Within GGA-PBEsol, wurtzite GaN with Mg on 4.17% of the cation sites and Hf on 4.17% of the cation sites (stress-free, one quasi-random Ga44Mg2Hf2N48 cell, single domain) (remark: not checked against measurements) is found to have a C<sub>11</sub> of 323 GPa, a C<sub>12</sub> of 128 GPa, a C<sub>13</sub> of 99 GPa, a C<sub>33</sub> of 344 GPa and a C<sub>44</sub> of 86 GPa.
Within RPBE on r²SCAN+rVV10 geometries, one Sr atom on free-standing monolayer h-BN with a 21.8° tilt boundary of pentagons and heptagons, with B-B bonds (remark: not checked against measurements; assumes that the spin changes freely) is found to have a permeation barrier through the sheet from the upper side, relative to the adsorption site where the atom lands of 6.37 eV and a through-sheet diffusion barrier from below, starting at the landing site of 6.19 eV.
An In atom (bonded to 5 O at 2.07 to 2.24 Å) in low-density amorphous InGaZnO<sub>4</sub> (5.24 g/cm³) (non-defective cell, melt-quench realization 7) was studied in r²SCAN with semicore states (remark: such values missed their lab check, which had only other elements; a learned potential made the glass), where its ¹¹⁵In C_Q equals 219 MHz.
the gas-phase ion-pair dissociation e⁻ + MoClBr<sub>4</sub> → MoClBr<sub>3</sub>⁺ + Br⁻ + e⁻ was studied in ωB97M-V//ωB97X-D3(BJ) (remark: not checked against measurements), where its thermochemical reaction threshold ΔE(0 K) equals 6.45 eV.
Within binary-encounter-Bethe (BEB) theory on Hartree-Fock orbitals with an ωB97M-V threshold, gaseous W(CO)3(PH3) (name: tricarbonyl(phosphine)tungsten) (remark: not checked against measurements; Hartree-Fock's electronic state may differ from DFT's) is found to have an ionization rate constant K<sub>iz</sub> for Maxwellian electrons at T<sub>e</sub> = 2 eV of 1.3e-15 m³/s, an ionization rate constant K<sub>iz</sub> for Maxwellian electrons at T<sub>e</sub> = 3 eV of 7e-15 m³/s, an ionization rate constant K<sub>iz</sub> for Maxwellian electrons at T<sub>e</sub> = 5 eV of 3.3e-14 m³/s and an ionization rate constant K<sub>iz</sub> for Maxwellian electrons at T<sub>e</sub> = 10 eV of 1.4e-13 m³/s.
The mean line of the regular Al atoms inside the amorphous Al2SiO5 in a stack of Al<sub>2</sub>SiO<sub>5</sub> on (0001) GaN was studied in HSE06 ΔSCF (remark: one small model of the interface), where its E<sub>B</sub>(Al 2p) vs. GaN VBM, calibrated on one measured line equals 73.25 eV.
Within DD-PBE0 on HSE06 geometries, interstitial Zr in monoclinic ZrO2 [P21/c] (charge -1, spin 1/2, about C1 symmetry, nucleus: Zr with 7 O at 2.10 to 2.36 Å and 1 Zr at 2.63 Å, 5.11 Å from the atom with the most spin) (remark: hardly checked against measurements for such a metal; the orbital term is left out, and may be large; the isotropic part lacks core polarization) is found to have a ⁹¹Zr dipolar hyperfine term T (A∥ = a<sub>iso</sub> + 2T) of -5.99 MHz.
Within scalar-relativistic LDA, a two-atom system of uncharged P and Cr in free space (lowest electronic state found, classical scattering, repulsive part of the potential, vs. center-of-mass energy) (remark: not checked against measurements) is found to have a diffusion cross section at 100 eV of 2.99 Å², a diffusion cross section at 300 eV of 1.81 Å², a diffusion cross section at 1000 eV of 0.859 Å² and a diffusion cross section at 3000 eV of 0.387 Å².
Within r²SCAN-D4//ωB97X-D3(BJ), gaseous CoH⁻ (quartet, anion of: cobalt monohydride) (remark: the doublet is spin-contaminated, so the true gap may differ much; a ground state's spin is unsure) is found to have a doublet–quartet electronic energy gap (E<sub>D</sub> − E<sub>Q</sub>) of 0.27 eV.
gaseous Mg(thd) (name: (2,2,6,6-tetramethyl-3,5-heptanedionato)magnesium) was studied in B2GP-PLYP-D3(BJ)//ωB97X-D3(BJ) (remark: not checked against measurements), where its vertical ionization potential equals 6.19 eV, its adiabatic IE equals 5.87 eV, its VEA equals 0.39 eV, its adiabatic electron affinity equals 0.55 eV and its first VDE of the corresponding monoanion equals 0.75 eV.
Within HSE06 ΔSCF on r²SCAN+rVV10 geometries, a C atom (in C3H9Si; bonded to 3 H and Si; C-Si 1.86 Å) of the adsorbed product of the step SiMe3(NMe2) → SiMe3* + NMe2* on bare (0001) face of beta-Si<sub>3</sub>N<sub>4</sub> (coverage 0.67 × 10¹⁴ cm⁻²) (remark: its lab check passed, but had no case like this; the surface is metastable, as it has a lower form; the product may have lower forms) is found to have a C 1s BE (vs. E<sub>vac</sub> of the adsorbate-free surface, one-point calibration to experiment) of 289.20 eV.
A Ga atom (bonded to 4 O; 3.86 Å from the defect) at an O vacancy holding one H (charge +1; as H on metal; the missing O was bonded to 3 Ga; nearest metals Ga at 1.8 Å, Ga at 2.0 Å, Ga at 2.3 Å, Ga at 3.1 Å and Ga at 3.2 Å) in Ga<sub>2</sub>O<sub>3</sub> in the amorphous phase was studied in r²SCAN (remark: such values missed their lab check; a learned potential made the glass), where its ⁷¹Ga quadrupole coupling constant (C_Q) equals 6.1 MHz and its EFG tensor asymmetry equals 0.48.